Calculated properties

Task: estimate the DFT (r2SCAN) result for ScMg2Al in Cmcm, #63.
Answer: absolute value of the nuclear quadrupole coupling constant of magnesium 3.89 MHz, max. NQR freq. (Mg) 1.12 MHz, principal component of the electric field gradient at the aluminum site 1.51 ×10²¹ V/m², electric field gradient asymmetry η at the aluminum nucleus 0.33, absolute value of the nuclear quadrupole coupling constant of aluminum 5.34 MHz and max. NQR freq. (Al) 1.57 MHz

Task: estimate the DFT (r2SCAN) result for NbNiGe2 in P4/nmm, #129.
Answer: absolute value of the nuclear quadrupole coupling constant of nickel 6.99 MHz and max. NQR freq. (Ni) 3.50 MHz

Q: What does DFT (r2SCAN) give for TaMn2Ga5 in I4/mmm?
A: The absolute value of the nuclear quadrupole coupling constant of manganese is 42.7 MHz and the max. NQR freq. (Mn) is 12.8 MHz.

Task: estimate the DFT (r2SCAN) result for TiNbB4 in P6/mmm, #191.
Answer: absolute value of the nuclear quadrupole coupling constant of niobium 31.6 MHz, max. NQR freq. (Nb) 5.27 MHz, principal component of the electric field gradient at the boron site 0.18 ×10²¹ V/m², electric field gradient asymmetry η at the boron nucleus 0.00, absolute value of the nuclear quadrupole coupling constant of boron 0.172 MHz and max. NQR freq. (B) 0.086 MHz

Task: estimate the DFT (r2SCAN) result for Ra2AcTaO6 in C2/m, #12.
Answer: absolute value of the nuclear quadrupole coupling constant of tantalum 98.6 MHz and max. NQR freq. (Ta) 19.8 MHz

Task: estimate the r²SCAN+U+rVV10 result for KSrCrBr6 in P-31c, #163.
Answer: absolute value of the nuclear quadrupole coupling constant of strontium 26.8 MHz, max. NQR freq. (Sr) 4.46 MHz, principal component of the electric field gradient at the chromium site -0.185 ×10²¹ V/m², electric field gradient asymmetry η at the chromium nucleus 0.00, absolute value of the nuclear quadrupole coupling constant of chromium 0.670 MHz and max. NQR freq. (Cr) 0.335 MHz

Q: What does DFT (r2SCAN) give for Ti2Au8Al in Immm, #71?
A: The absolute value of the nuclear quadrupole coupling constant of aluminum is 11.9 MHz and the max. NQR freq. (Al) is 3.52 MHz.

Q: What does r²SCAN+U give for CaCu2F6 in C2/m, #12?
A: The absolute value of the nuclear quadrupole coupling constant of copper is 117 MHz and the max. NQR freq. (Cu) is 63.3 MHz.

Q: What does DFT (r2SCAN) give for Cu2Au3Al2 in C2/m, #12?
A: The absolute value of the nuclear quadrupole coupling constant of aluminum is 2.20 MHz and the max. NQR freq. (Al) is 0.652 MHz.

Q: What does DFT (r2SCAN) give for Mg2PdCu in P4/mmm, #123?
A: The absolute value of the nuclear quadrupole coupling constant of palladium is 26.1 MHz, the max. NQR freq. (Pd) is 7.84 MHz, the principal component of the electric field gradient at the copper site is -0.32 ×10²¹ V/m², the electric field gradient asymmetry η at the copper nucleus is 0.00, the absolute value of the nuclear quadrupole coupling constant of copper is 1.68 MHz and the max. NQR freq. (Cu) is 0.842 MHz.

Task: estimate the r²SCAN+U result for CuSbTeO6 in P-31c.
Answer: absolute value of the nuclear quadrupole coupling constant of oxygen 7.32 MHz and max. NQR freq. (O) 2.02 MHz

Task: estimate the DFT (r2SCAN) result for Ti2Pt2Zn in P4/mbm, #127.
Answer: absolute value of the nuclear quadrupole coupling constant of zinc 12.8 MHz and max. NQR freq. (Zn) 3.83 MHz

Task: estimate the DFT (r2SCAN) result for Ca2Cu7Ga in P-4m2, #115.
Answer: absolute value of the nuclear quadrupole coupling constant of gallium 8.11 MHz and max. NQR freq. (Ga) 4.06 MHz

Q: What does r²SCAN+rVV10 give for C8H7CoNO5 in P-1?
A: The absolute value of the nuclear quadrupole coupling constant of cobalt is 94.7 MHz and the max. NQR freq. (Co) is 18.4 MHz.

Task: estimate the DFT (r2SCAN) result for MgCrIr4Ga2 in P4/mmm, #123.
Answer: absolute value of the nuclear quadrupole coupling constant of chromium 2.18 MHz and max. NQR freq. (Cr) 1.24 MHz

Q: What does r²SCAN+U give for BaV2SbO8 in P-3, #147?
A: The absolute value of the nuclear quadrupole coupling constant of vanadium is 1.62 MHz, the max. NQR freq. (V) is 0.347 MHz, the principal component of the electric field gradient at the antimony site is -3.34 ×10²¹ V/m², the electric field gradient asymmetry η at the antimony nucleus is 0.00, the absolute value of the nuclear quadrupole coupling constant of antimony is 43.9 MHz and the max. NQR freq. (Sb) is 13.2 MHz.

Task: estimate the DFT (r2SCAN) result for VAlGe in P4/nmm, #129.
Answer: absolute value of the nuclear quadrupole coupling constant of aluminum 8.93 MHz, max. NQR freq. (Al) 2.68 MHz, principal component of the electric field gradient at the germanium site -7.00 ×10²¹ V/m², electric field gradient asymmetry η at the germanium nucleus 0.00, absolute value of the nuclear quadrupole coupling constant of germanium 33.2 MHz and max. NQR freq. (Ge) 5.53 MHz

Task: estimate the DFT (r2SCAN) result for NaCrVSe4 in Pm.
Answer: absolute value of the nuclear quadrupole coupling constant of chromium 2.53 MHz, max. NQR freq. (Cr) 1.36 MHz, principal component of the electric field gradient at the vanadium site 3.86 ×10²¹ V/m², electric field gradient asymmetry η at the vanadium nucleus 0.36, absolute value of the nuclear quadrupole coupling constant of vanadium 4.85 MHz and max. NQR freq. (V) 1.02 MHz

Q: What does DFT (r2SCAN) give for Sr2ScIrO6 in C2/m, #12?
A: The absolute value of the nuclear quadrupole coupling constant of scandium is 1.80 MHz and the max. NQR freq. (Sc) is 0.372 MHz.

Task: estimate the DFT (r2SCAN) result for NaMnFeS3 in P2_1/m, #11.
Answer: absolute value of the nuclear quadrupole coupling constant of manganese 9.68 MHz, max. NQR freq. (Mn) 2.76 MHz, principal component of the electric field gradient at the iron site 5.16 ×10²¹ V/m² and electric field gradient asymmetry η at the iron nucleus 0.36

Q: What does DFT (r2SCAN) give for V4CoGaC2 in P-6m2, #187?
A: The absolute value of the nuclear quadrupole coupling constant of gallium is 51.4 MHz, the max. NQR freq. (Ga) is 25.7 MHz, the principal component of the electric field gradient at the carbon site is 0.10 ×10²¹ V/m² and the electric field gradient asymmetry η at the carbon nucleus is 0.20.

Q: What does DFT (r2SCAN) give for Nb2Co3Si in P6_3/mmc, #194?
A: The absolute value of the nuclear quadrupole coupling constant of cobalt is 15.9 MHz, the max. NQR freq. (Co) is 3.17 MHz, the principal component of the electric field gradient at the silicon site is -1.75 ×10²¹ V/m² and the electric field gradient asymmetry η at the silicon nucleus is 0.00.

Q: What does DFT (r2SCAN) give for Ca6ON2F3 in C2/m, #12?
A: The absolute value of the nuclear quadrupole coupling constant of nitrogen is 0.360 MHz and the max. NQR freq. (N) is 0.346 MHz.

Task: estimate the r²SCAN+rVV10 result for CoN2Se2 in C2/m, #12.
Answer: absolute value of the nuclear quadrupole coupling constant of nitrogen 5.67 MHz, max. NQR freq. (N) 4.26 MHz, principal component of the electric field gradient at the selenium site -19.4 ×10²¹ V/m² and electric field gradient asymmetry η at the selenium nucleus 0.01